First-principles data

Ta (P42/mnm), H trapped at a vacancy, the lowest of the inequivalent Ta sites, H next to 4 Ta / DFT-r2SCAN / ħω_min of the three H normal modes (frozen host) 96 meV / H LVM energy (middle of 3 modes, fixed host) 104 meV / energy of the highest of the three local vibrational modes of H in a frozen host lattice 143 meV